DFT results

We ran DFT (LDA) on monoclinic (P21/c) ZrO2 with Ce on 12.5% of the cation sites (clamped to the polar phase's (001) plane at 0% biaxial strain, in its own lowest orientation, one quasi-random Zr28Ce4O64 cell) (remark: not checked against measurements) and found that its shortest edge of the pseudocubic cell is 5.068 Å, its middle edge of the pseudocubic cell is 5.243 Å and its longest edge of the pseudocubic cell is 5.280 Å. When antipolar orthorhombic (Pbca) Hf0.5Zr0.5O2 with Mg on 3.12% of the cation sites and compensating vacancies on 1.56% of the O sites (clamped to the polar phase's (001) plane at -2% biaxial strain, in its own lowest orientation, one quasi-random Zr16Hf15MgO63 cell) is calculated with DFT (LDA) (remark: not checked against measurements), the shortest edge of the pseudocubic cell is 4.896 Å, the middle edge of the pseudocubic cell is 5.084 Å and the longest edge of the pseudocubic cell is 5.198 Å. We ran DFT-PBEsol on (La, Y)-codoped Hf<sub>0.5</sub>Zr<sub>0.5</sub>O<sub>2</sub> in the antipolar Pbca structure (3.12% and 3.12% cation substitution, respectively, with compensating vacancies at 1.56% of O sites) (fully relaxed, single Hf<sub>15</sub>Zr<sub>15</sub>LaYO<sub>63</sub> SQS) (remark: not checked against measurements) and found that its shortest edge of the pseudocubic cell is 5.024 Å, its middle edge of the pseudocubic cell is 5.092 Å and its longest edge of the pseudocubic cell is 5.252 Å. We ran r2SCAN+rVV10 on antipolar orthorhombic (Pbca) HfO2 with Al on 6.25% of the cation sites and compensating vacancies on 1.56% of the O sites, with the dopants filling adjacent cation planes in turn, normal to the polar phase's b axis (Hf<sub>30</sub>Al<sub>2</sub>O<sub>63</sub> supercell, cell shape and volume relaxed to zero stress) (remark: not checked against measurements) and found that its shortest edge of the pseudocubic cell is 4.984 Å, its middle edge of the pseudocubic cell is 5.020 Å and its longest edge of the pseudocubic cell is 5.193 Å. We ran DFT-r2SCAN on monoclinic (P21/c) Hf0.5Zr0.5O2 with Te on 6.25% of the cation sites (stress-free, one quasi-random Hf15Zr15Te2O64 cell) (remark: not checked against measurements) and found that its shortest edge of the pseudocubic cell is 5.157 Å, its middle edge of the pseudocubic cell is 5.205 Å and its longest edge of the pseudocubic cell is 5.347 Å. When Gd,Ti-codoped t-Hf<sub>0.5</sub>Zr<sub>0.5</sub>O<sub>2</sub> (P42/nmc) with 12.5% Gd and 6.25% Ti on the cation sublattice and 3.12% of O sites vacant for charge compensation (fully relaxed, single Hf<sub>13</sub>Zr<sub>13</sub>Gd<sub>4</sub>Ti<sub>2</sub>O<sub>62</sub> SQS) is calculated with DFT-PBEsol (remark: not checked against measurements; the tetragonal cell is distorted, and is tetragonal only on average), the shortest edge of the pseudocubic cell is 5.096 Å, the middle edge of the pseudocubic cell is 5.114 Å and the longest edge of the pseudocubic cell is 5.177 Å. When non-polar orthorhombic (Pbcn) HfO2 with uncompensated vacancies on 1.56% of the O sites (epitaxially matched to polar-phase (001) at -2% in-plane biaxial strain, oriented to minimize its own energy, Hf<sub>32</sub>O<sub>63</sub> cell) is calculated with DFT (LDA) (remark: not checked against measurements), the shortest edge of the pseudocubic cell is 4.877 Å, the middle edge of the pseudocubic cell is 5.078 Å and the longest edge of the pseudocubic cell is 5.646 Å. When tetragonal (P42/nmc) Hf0.5Zr0.5O2 with Al on 12.5% of the cation sites and Ta on 12.5% of the cation sites (stress-free, one quasi-random Hf12Zr12Al4Ta4O64 cell) is calculated with DFT-HSE06 (remark: not checked against measurements; the tetragonal cell is distorted, and is tetragonal only on average), the shortest edge of the pseudocubic cell is 5.023 Å, the middle edge of the pseudocubic cell is 5.058 Å and the longest edge of the pseudocubic cell is 5.244 Å. When P21/c HfO<sub>2</sub> (in-plane lattice fixed to the polar phase's (011) plane at +3% biaxial strain, most stable orientation of this phase) is calculated with r2SCAN+rVV10 (remark: not checked against measurements), the shortest edge of the pseudocubic cell is 4.894 Å, the middle edge of the pseudocubic cell is 5.036 Å and the longest edge of the pseudocubic cell is 5.388 Å. We ran DFT (LDA) on t-HfO<sub>2</sub>:Gd (P42/nmc) with 6.25% Gd on the cation sublattice and 1.56% charge-compensating V_O on the O sublattice (in-plane lattice fixed to the polar phase's (111) plane at -1% biaxial strain, most stable orientation of this phase, one Hf<sub>30</sub>Gd<sub>2</sub>O<sub>63</sub> special quasirandom structure) (remark: not checked against measurements; the tetragonal cell is distorted, and is tetragonal only on average) and found that its shortest edge of the pseudocubic cell is 5.037 Å, its middle edge of the pseudocubic cell is 5.059 Å and its longest edge of the pseudocubic cell is 5.096 Å.